Relaxed structures from a DFT study of Be on Ga's site at the threading screw (c-type) dislocation in GaN (P63mc)

They can include metastable forms and reference structures, such as a clean host or a free molecule. Learned potentials proposed many of the starting structures, and made any amorphous part.

The defect in the dipole's cell (BeGa335N336, charge -1), relaxed in r2SCAN:
672
Lattice="17.5781 -19.2567 2.5678 20.6375 19.2567 -2.5087 0 0 10.3674" pbc="T T T"
N 15.377 13.303 -1.395
N 16.963 10.536 -1.337
N 23.31 10.565 -1.295
N 24.896 13.327 -1.288
N 20.137 10.553 -1.238
N 18.546 13.313 -1.193
N 21.721 13.325 -1.161
N 20.117 16.085 -0.958
N 23.294 16.093 -0.995
Ga 13.747 8.704 -0.914
Ga 26.518 8.724 -0.87
Ga 15.344 11.459 -0.8
Ga 15.341 5.952 -0.652
Ga 24.907 5.993 -0.65
Ga 16.938 8.706 -0.679
Ga 23.324 8.73 -0.654
Ga 24.925 11.474 -0.724
Ga 20.131 8.719 -0.589
Ga 18.534 11.462 -0.618
Ga 21.729 11.472 -0.593
Ga 16.933 14.214 -0.581
Ga 18.536 5.965 -0.499
Ga 21.725 5.98 -0.496
Ga 20.125 14.216 -0.465
Ga 23.321 14.222 -0.51
N 4.251 3.242 -0.258
Ga 16.95 3.213 -0.318
Ga 20.138 3.226 -0.264
Ga 23.314 3.245 -0.322
Ga 18.513 16.962 -0.259
Ga 21.702 16.967 -0.235
N 32.779 3.212 -0.061
Ga 12.197 0.459 0.024
Ga 15.384 0.465 -0.001
Ga 18.567 0.47 0.015
Ga 21.739 0.485 0.029
Ga 24.883 0.522 0.013
N 7.496 3.232 0.057
N 9.264 0.387 0.235
Ga 2.631 2.29 0.22
Ga 17.007 -2.287 0.33
Ga 5.827 2.287 0.348
Ga 34.429 2.267 0.329
Ga 23.388 -2.256 0.393
N 28.248 -3.16 0.489
Ga 13.825 -2.289 0.486
Ga 31.149 2.295 0.497
N 9.051 5.953 0.502
N 31.205 5.961 0.481
Ga 26.573 -2.205 0.622
N 29.471 3.267 0.661
N 10.618 8.708 0.697
Ga 24.986 -5.001 0.788
N 8.949 -3.152 0.779
N 10.738 3.216 0.809
Ga 32.85 5.008 0.812
N 29.649 8.726 0.75
N 7.431 -5.932 0.925
Ga 12.242 -5.033 0.911
Ga 10.634 -2.25 0.941
Ga 9.05 2.385 0.872
Ga 7.392 5.034 0.87
N 12.219 5.947 0.975
N 28.039 5.981 0.96
N 13.789 8.7 1.042
Ga 10.647 -7.786 1.146
Ga 26.569 -7.773 1.082
N 31.375 -3.161 1.14
Ga 8.984 7.783 1.15
N 26.477 8.736 1.086
Ga 28.152 -4.985 1.189
N 15.389 11.443 1.153
N 24.897 11.497 1.231
N 5.815 -3.168 1.316
Ga 29.693 5.037 1.344
N 15.368 5.922 1.305
N 24.89 5.962 1.305
N 16.96 8.689 1.276
N 23.307 8.724 1.3
N 18.552 11.464 1.336
Ga 29.738 -7.781 1.446
Ga 9.063 -4.993 1.367
N 13.798 3.137 1.444
N 26.462 3.187 1.372
Ga 10.58 5.026 1.392
N 20.134 8.708 1.364
N 21.723 11.481 1.361
N 16.978 14.222 1.373
N 23.31 14.253 1.445
Ga 7.479 -7.781 1.507
N 34.52 -3.171 1.504
Ga 29.735 -2.182 1.53
N 18.546 5.934 1.456
N 21.721 5.95 1.459
Ga 12.161 7.79 1.539
N 20.139 14.236 1.488
N 16.968 3.166 1.64
N 23.323 3.186 1.636
Ga 28.105 7.803 1.57
Ga 13.753 10.541 1.647
Ga 31.325 -5.025 1.679
N 7.163 -0.375 1.662
N 28.242 0.383 1.717
N 20.147 3.18 1.693
Ga 26.52 10.565 1.728
N 18.552 16.994 1.694
N 21.717 17.002 1.719
Ga 5.877 -5.036 1.787
N 1.025 -0.409 1.839
N 4.166 -0.391 1.8
N 32.878 -0.375 1.828
Ga 15.343 7.785 1.844
Ga 15.367 13.262 1.835
Ga 7.397 -2.257 1.89
N 36.068 -0.409 1.892
Ga 28.12 2.327 1.859
Ga 13.748 5.028 1.873
Ga 26.521 5.062 1.851
Ga 24.925 7.813 1.868
Ga 16.948 10.53 1.893
Ga 23.331 10.561 1.935
Ga 24.928 13.317 1.94
N 29.529 -0.266 2.05
N 12.25 0.289 1.98
N 15.412 0.394 1.955
N 18.587 0.418 1.971
N 21.773 0.428 1.987
N 24.977 0.424 1.979
Ga 18.541 7.792 2.005
Ga 21.734 7.806 2.014
Ga 20.138 10.548 1.992
Ga 18.542 13.288 2.036
Ga 32.901 -2.284 2.129
Ga 12.229 2.218 2.058
Ga 16.946 5.042 2.106
Ga 23.332 5.062 2.104
Ga 21.732 13.304 2.068
N 18.612 -16.021 2.234
Ga 4.249 -2.281 2.184
N 2.623 2.352 2.176
Ga 20.141 5.052 2.176
Ga 23.322 16.058 2.232
N 15.393 -16.029 2.273
N 17.015 -2.338 2.285
N 20.208 -2.325 2.27
Ga 8.806 0.342 2.308
Ga 15.379 2.287 2.325
Ga 24.94 2.325 2.315
N 34.448 2.348 2.286
N 5.807 2.379 2.298
Ga 20.127 16.044 2.269
N 13.836 -2.364 2.438
N 23.414 -2.316 2.352
Ga 18.562 2.3 2.408
Ga 21.75 2.312 2.413
N 16.999 -13.29 2.486
N 20.213 -13.282 2.501
N 18.612 -5.071 2.489
N 21.813 -5.059 2.539
N 31.215 2.45 2.539
N 13.78 -13.297 2.631
N 18.606 -10.549 2.6
N 17.007 -7.816 2.63
N 20.212 -7.805 2.617
N 15.416 -5.084 2.587
N 26.651 -2.319 2.604
Ga 2.6 0.463 2.578
Ga 5.717 0.473 2.58
Ga 34.476 0.451 2.648
Ga 37.651 0.456 2.643
Ga 31.362 0.577 2.606
N 23.426 -13.286 2.688
N 15.397 -10.558 2.677
N 21.816 -10.542 2.681
N 25.013 -5.039 2.744
Ga 17.006 -0.455 2.707
Ga 20.185 -0.443 2.714
Ga 23.379 -0.425 2.745
Ga 17.007 -16.972 2.776
N 13.807 -7.823 2.795
N 23.415 -7.793 2.757
Ga 13.845 -0.462 2.757
Ga 26.601 -0.4 2.769
N 8.964 2.269 2.828
N 7.422 5.061 2.824
N 32.84 5.098 2.766
N 12.189 -10.548 2.908
N 25.016 -10.545 2.916
N 12.231 -5.096 2.864
N 10.68 -2.425 2.901
Ga 18.603 -14.221 3.044
N 26.602 -7.791 3.038
Ga 18.617 -3.202 2.984
Ga 21.808 -3.184 3.022
Ga 4.202 3.214 2.967
Ga 15.406 -14.232 3.098
Ga 21.792 -14.218 3.139
N 10.607 -7.777 3.104
N 28.203 -5.051 3.147
Ga 15.443 -3.215 3.071
Ga 10.716 -0.538 3.109
Ga 32.866 3.205 3.14
N 9.031 7.769 3.108
Ga 17.011 -11.476 3.227
Ga 20.2 -11.464 3.233
Ga 17.027 -5.965 3.205
Ga 20.21 -5.949 3.185
Ga 25.012 -3.151 3.195
Ga 15.426 -8.729 3.339
Ga 18.612 -8.714 3.254
Ga 21.799 -8.702 3.322
Ga 23.396 -5.933 3.314
N 9.011 -4.996 3.328
Ga 7.377 3.18 3.268
N 29.625 5.046 3.295
Ga 13.818 -11.484 3.377
Ga 23.384 -11.464 3.4
N 29.784 -7.794 3.403
Ga 13.851 -5.984 3.385
Ga 12.302 -3.246 3.368
N 10.626 4.972 3.354
Ga 24.976 -8.704 3.539
N 7.432 -7.757 3.464
N 29.932 -2.462 3.476
N 12.202 7.754 3.497
N 28.065 7.794 3.528
Ga 12.234 -8.72 3.57
Ga 26.561 -5.94 3.608
N 31.414 -5.083 3.628
N 13.789 10.529 3.603
Ga 10.642 -11.484 3.686
Ga 10.654 -5.943 3.731
N 5.846 -4.982 3.746
Ga 28.199 -3.216 3.71
Ga 8.978 5.928 3.726
Ga 31.285 5.934 3.714
N 26.486 10.563 3.684
N 7.432 -2.174 3.849
N 27.952 2.259 3.809
N 13.794 4.986 3.831
N 26.467 5.046 3.808
N 15.374 7.764 3.8
N 24.893 7.804 3.821
N 16.965 10.534 3.847
N 15.379 13.298 3.788
Ga 9.061 -8.705 3.91
Ga 28.149 -8.707 3.87
Ga 29.625 3.221 3.891
Ga 10.571 8.704 3.924
N 20.139 10.55 3.945
N 23.312 10.562 3.889
N 24.896 13.327 3.896
Ga 29.748 -5.96 4.032
Ga 9.079 -3.171 3.983
N 12.242 2.176 4.003
Ga 10.565 3.139 4.002
N 18.551 7.779 3.958
N 21.723 7.795 3.967
Ga 29.703 8.711 3.978
N 18.551 13.306 3.99
N 21.723 13.322 4.023
N 32.992 -2.272 4.076
N 4.258 -2.233 4.14
Ga 29.739 -0.664 4.111
N 16.964 5.012 4.06
N 20.138 5.028 4.129
N 23.304 5.042 4.057
Ga 7.478 -5.936 4.152
Ga 12.152 5.934 4.202
Ga 28.119 5.966 4.204
N 20.121 16.08 4.225
N 23.295 16.091 4.189
N 15.382 2.246 4.279
N 24.882 2.292 4.267
Ga 13.748 8.702 4.27
Ga 26.522 8.724 4.315
Ga 31.389 -3.293 4.386
N 18.558 2.265 4.362
N 21.729 2.278 4.366
Ga 15.344 11.455 4.383
Ga 5.897 -3.179 4.541
N 2.651 0.502 4.531
N 5.853 0.535 4.513
Ga 15.342 5.951 4.532
Ga 24.926 5.985 4.53
Ga 16.939 8.704 4.505
Ga 23.329 8.726 4.53
Ga 24.926 11.474 4.46
N 31.341 0.425 4.562
N 34.508 0.485 4.599
N 37.682 0.493 4.597
Ga 26.527 3.253 4.621
Ga 20.134 8.717 4.595
Ga 18.536 11.458 4.566
Ga 21.731 11.47 4.591
Ga 16.938 14.202 4.604
N 17.01 -16.915 4.733
Ga 34.525 -3.229 4.728
N 13.777 -0.511 4.714
N 16.978 -0.491 4.662
N 20.161 -0.48 4.668
N 23.322 -0.473 4.697
N 26.424 -0.463 4.732
Ga 13.742 3.2 4.666
Ga 18.54 5.964 4.685
Ga 21.733 5.978 4.688
Ga 20.127 14.212 4.719
Ga 23.322 14.221 4.674
N 18.602 -3.226 4.939
Ga 7.507 -0.406 4.901
N 4.255 3.243 4.925
Ga 16.953 3.213 4.866
Ga 20.145 3.225 4.921
Ga 23.33 3.246 4.864
Ga 18.517 16.956 4.924
Ga 21.704 16.965 4.949
N 18.605 -14.172 4.999
N 15.394 -3.235 5.028
N 21.81 -3.217 4.98
Ga 32.904 -0.506 5.041
Ga 4.259 -0.449 5.034
Ga 28.03 0.548 4.967
N 15.403 -14.176 5.054
N 21.803 -14.164 5.093
N 20.215 -5.961 5.14
Ga 1.058 -0.459 5.068
Ga 36.088 -0.47 5.12
N 10.466 -0.408 5.089
N 32.858 3.233 5.078
N 17.006 -11.441 5.181
N 20.21 -11.435 5.187
N 18.611 -8.702 5.208
N 17.007 -5.968 5.16
N 25.025 -3.205 5.158
Ga 12.198 0.459 5.208
Ga 15.385 0.465 5.183
Ga 18.57 0.47 5.199
Ga 21.744 0.486 5.212
Ga 24.893 0.52 5.194
N 7.498 3.232 5.24
N 13.802 -11.443 5.333
N 15.404 -8.707 5.293
N 21.818 -8.699 5.277
N 13.796 -5.968 5.342
N 23.424 -5.955 5.271
N 12.168 -3.21 5.332
N 23.412 -11.445 5.354
N 9.265 0.388 5.419
Ga 2.637 2.29 5.403
Ga 15.412 -16.059 5.495
Ga 18.6 -16.049 5.461
N 12.197 -8.709 5.528
N 25.017 -8.713 5.496
Ga 17.008 -2.286 5.513
Ga 20.198 -2.277 5.498
Ga 5.83 2.287 5.532
Ga 34.471 2.271 5.517
N 10.602 -11.469 5.647
N 26.621 -5.952 5.568
Ga 23.389 -2.256 5.577
Ga 17.006 -13.305 5.715
Ga 20.192 -13.294 5.73
N 10.591 -5.94 5.691
Ga 18.612 -5.035 5.718
N 28.249 -3.17 5.669
Ga 13.825 -2.287 5.67
Ga 31.331 2.206 5.721
N 31.211 5.939 5.678
N 9.052 5.953 5.686
Ga 18.605 -10.545 5.83
N 28.197 -8.725 5.828
Ga 20.205 -7.785 5.847
Ga 15.425 -5.044 5.817
Ga 21.801 -5.023 5.768
Ga 26.573 -2.219 5.808
N 29.615 3.188 5.82
Ga 13.822 -13.309 5.859
Ga 23.376 -13.299 5.913
Ga 15.419 -10.553 5.907
Ga 21.793 -10.539 5.91
N 9.018 -8.704 5.867
Ga 17.017 -7.795 5.86
N 10.618 8.708 5.881
N 29.657 8.721 5.934
Ga 13.829 -7.8 6.026
Ga 23.392 -7.778 5.985
N 29.79 -5.953 5.989
Ga 24.985 -5.004 5.972
N 8.949 -3.15 5.963
N 10.739 3.216 5.993
Ga 32.864 4.994 6.006
Ga 12.233 -10.557 6.139
Ga 24.978 -10.548 6.144
N 7.43 -5.929 6.109
Ga 12.243 -5.03 6.095
Ga 10.635 -2.249 6.125
Ga 9.051 2.386 6.056
Ga 7.393 5.034 6.054
N 12.22 5.947 6.159
N 28.086 5.946 6.16
N 13.79 8.699 6.226
Ga 10.649 -7.779 6.33
Ga 26.568 -7.775 6.266
N 31.377 -3.172 6.319
Ga 8.985 7.783 6.334
N 26.488 8.724 6.269
N 15.39 11.442 6.337
Ga 28.152 -4.991 6.372
N 24.901 11.493 6.415
N 5.815 -3.167 6.5
N 15.369 5.921 6.489
N 24.907 5.951 6.484
N 16.962 8.688 6.46
N 20.136 8.706 6.548
N 23.313 8.719 6.484
N 18.552 11.464 6.52
N 21.725 11.48 6.545
Ga 29.738 -7.785 6.63
Ga 9.063 -4.991 6.551
N 13.799 3.137 6.628
N 26.556 3.159 6.574
Ga 29.714 4.941 6.585
Ga 10.581 5.026 6.576
N 18.55 5.933 6.64
N 21.73 5.947 6.642
N 16.977 14.224 6.558
N 23.31 14.251 6.629
Ga 7.478 -7.777 6.691
N 34.532 -3.19 6.685
Ga 29.733 -2.201 6.715
Ga 12.161 7.79 6.723
Ga 28.119 7.785 6.749
N 20.139 14.237 6.672
N 7.165 -0.374 6.846
N 16.972 3.165 6.824
N 23.345 3.184 6.819
Ga 13.754 10.541 6.831
Ga 31.326 -5.032 6.862
N 28.269 0.406 6.938
N 20.156 3.179 6.877
Ga 26.524 10.557 6.911
N 18.548 16.995 6.879
N 21.715 17.002 6.903
Ga 5.877 -5.034 6.971
N 1.03 -0.411 7.023
N 4.168 -0.392 6.984
N 32.907 -0.433 7.002
Ga 26.538 5.043 7.032
Ga 15.344 7.785 7.027
Ga 24.932 7.804 7.05
Ga 15.367 13.262 7.019
Ga 7.398 -2.256 7.074
N 36.079 -0.419 7.077
N 15.413 0.394 7.139
Ga 28.273 2.35 7.15
Ga 13.749 5.028 7.057
Ga 16.948 10.53 7.077
Ga 23.333 10.558 7.119
Ga 24.929 13.315 7.124
N 29.539 -0.296 7.235
N 12.251 0.288 7.164
N 18.589 0.418 7.155
N 21.778 0.427 7.17
N 24.983 0.417 7.156
Ga 12.23 2.218 7.242
Ga 18.543 7.792 7.188
Ga 21.738 7.804 7.197
Ga 20.139 10.547 7.176
Ga 18.541 13.29 7.22
Ga 32.914 -2.314 7.315
Ga 16.948 5.042 7.289
Ga 23.343 5.059 7.288
Ga 21.732 13.303 7.252
N 15.42 -16.025 7.448
N 18.622 -16.019 7.415
Ga 4.249 -2.28 7.368
N 2.63 2.352 7.359
Ga 20.146 5.052 7.359
Ga 23.321 16.058 7.416
N 17.016 -2.338 7.468
N 20.209 -2.324 7.454
N 23.416 -2.316 7.537
Ga 8.807 0.342 7.492
Ga 15.381 2.287 7.508
Ga 24.974 2.319 7.48
N 34.501 2.338 7.47
N 5.81 2.38 7.482
Ga 20.124 16.046 7.453
N 13.836 -2.364 7.622
Ga 18.566 2.3 7.591
Ga 21.762 2.311 7.595
N 31.418 2.31 7.586
N 17.004 -13.288 7.67
N 20.215 -13.281 7.685
N 18.613 -5.071 7.673
N 21.813 -5.058 7.723
N 13.787 -13.294 7.817
N 18.608 -10.547 7.784
N 17.008 -7.815 7.813
N 20.213 -7.804 7.801
N 15.416 -5.085 7.771
N 26.655 -2.322 7.788
Ga 34.478 0.443 7.82
Ga 2.602 0.463 7.762
Ga 5.718 0.474 7.764
Ga 31.392 0.515 7.812
Ga 37.655 0.454 7.826
N 23.427 -13.285 7.871
N 15.399 -10.557 7.861
N 21.816 -10.541 7.865
N 23.415 -7.793 7.941
N 25.014 -5.038 7.928
Ga 13.846 -0.462 7.941
Ga 17.007 -0.455 7.891
Ga 20.188 -0.442 7.897
Ga 23.383 -0.423 7.929
Ga 17.022 -16.972 7.96
N 13.807 -7.825 7.98
N 12.231 -5.096 8.048
Ga 26.602 -0.404 7.951
N 8.966 2.27 8.012
N 7.423 5.062 8.008
N 32.83 5.06 7.964
N 12.189 -10.552 8.096
N 25.016 -10.545 8.1
N 10.68 -2.425 8.085
Ga 18.606 -14.22 8.229
N 26.602 -7.792 8.222
Ga 18.618 -3.201 8.168
Ga 21.809 -3.184 8.206
Ga 4.205 3.214 8.152
Ga 15.413 -14.232 8.284
Ga 21.793 -14.218 8.323
N 10.607 -7.779 8.288
N 28.202 -5.055 8.331
Ga 15.443 -3.215 8.255
Ga 10.716 -0.539 8.293
Ga 32.874 3.16 8.331
N 9.031 7.77 8.292
Ga 17.012 -11.475 8.411
Ga 20.201 -11.464 8.417
Ga 18.613 -8.713 8.438
Ga 17.027 -5.965 8.389
Ga 20.211 -5.949 8.369
Ga 25.013 -3.151 8.38
Ga 15.426 -8.729 8.523
Ga 21.799 -8.702 8.506
Ga 23.396 -5.933 8.498
N 9.011 -4.997 8.512
Ga 7.378 3.181 8.452
N 10.626 4.972 8.538
Ga 13.82 -11.485 8.563
Ga 23.384 -11.463 8.583
N 7.434 -7.761 8.649
N 29.784 -7.795 8.587
Ga 13.85 -5.985 8.57
Ga 12.302 -3.247 8.552
N 29.554 4.877 8.569
Ga 24.976 -8.704 8.723
N 29.931 -2.476 8.662
N 12.202 7.755 8.681
N 28.057 7.79 8.705
Ga 12.232 -8.725 8.757
Ga 26.561 -5.941 8.793
N 31.416 -5.085 8.811
N 13.788 10.531 8.787
Ga 10.641 -11.504 8.878
Ga 10.654 -5.945 8.915
N 5.847 -4.984 8.93
Ga 28.197 -3.22 8.897
Ga 31.218 5.848 8.894
Ga 8.978 5.929 8.91
N 26.485 10.562 8.866
N 7.431 -2.174 9.033
N 13.793 4.986 9.015
N 26.427 5.052 8.985
N 15.373 7.765 8.983
N 24.886 7.808 9.004
Ga 9.063 -8.71 9.095
Ga 28.149 -8.707 9.054
N 27.99 2.344 9.071
N 18.549 7.781 9.141
N 21.719 7.797 9.15
Ga 10.571 8.705 9.108
Ga 29.748 -5.96 9.216
Ga 9.079 -3.172 9.167
N 12.241 2.176 9.187
Ga 10.565 3.139 9.186
N 16.962 5.012 9.244
N 23.292 5.042 9.241
Ga 29.7 8.696 9.16
Ga 7.478 -5.938 9.336
N 32.985 -2.267 9.268
N 4.257 -2.234 9.324
Ga 29.717 -0.673 9.283
N 20.132 5.028 9.312
N 24.849 2.279 9.432
Be 29.141 3.446 9.447
Ga 12.152 5.935 9.386
Ga 28.089 5.964 9.369
N 15.38 2.246 9.462
N 18.554 2.265 9.545
N 21.718 2.276 9.548
Ga 31.388 -3.295 9.573
Ga 5.896 -3.179 9.724
N 2.647 0.502 9.715
N 5.851 0.535 9.697
N 16.976 -0.493 9.846
N 31.294 0.429 9.786
N 34.49 0.486 9.779
N 37.673 0.493 9.782
Ga 13.741 3.2 9.85
Ga 26.463 3.259 9.783
N 17.029 -16.917 9.916
Ga 34.519 -3.222 9.915
N 13.776 -0.512 9.898
N 20.158 -0.482 9.851
N 23.315 -0.475 9.882
N 26.411 -0.453 9.91
N 18.601 -3.227 10.123
Ga 7.506 -0.406 10.085
Ga 28.022 0.576 10.104
N 15.404 -14.178 10.24
N 18.607 -14.171 10.184
N 15.393 -3.237 10.212
N 21.808 -3.218 10.163
Ga 32.879 -0.483 10.228
Ga 4.256 -0.449 10.217
N 21.804 -14.164 10.277
N 17.006 -5.97 10.344
N 20.215 -5.961 10.324
N 25.026 -3.202 10.342
Ga 1.052 -0.458 10.251
Ga 36.075 -0.466 10.3
N 10.465 -0.408 10.273
N 17.005 -11.441 10.365
N 20.21 -11.434 10.371
N 18.61 -8.702 10.392
N 13.796 -11.454 10.517
N 23.412 -11.445 10.538
N 15.402 -8.712 10.478
N 21.818 -8.699 10.461
N 13.793 -5.975 10.527
N 23.425 -5.954 10.455
N 12.167 -3.213 10.515
Ga 18.609 -16.049 10.646
Ga 15.432 -16.063 10.681
N 12.19 -8.726 10.714
N 25.018 -8.711 10.68
Ga 20.197 -2.278 10.681
N 10.583 -11.52 10.836
N 26.622 -5.949 10.752
Ga 17.005 -13.305 10.898
Ga 20.193 -13.294 10.914
N 10.59 -5.945 10.875
Ga 18.61 -5.036 10.902
Ga 13.807 -13.322 11.04
Ga 18.603 -10.546 11.014
N 28.197 -8.723 11.012
Ga 17.014 -7.797 11.043
Ga 20.204 -7.785 11.03
Ga 15.423 -5.047 11.001
Ga 21.801 -5.024 10.951
Ga 23.377 -13.298 11.097
Ga 15.412 -10.559 11.09
Ga 21.793 -10.538 11.094
N 9.018 -8.714 11.052
Ga 13.823 -7.81 11.209
Ga 23.393 -7.777 11.169
N 29.79 -5.948 11.173
Ga 12.214 -10.585 11.318
Ga 24.979 -10.547 11.327
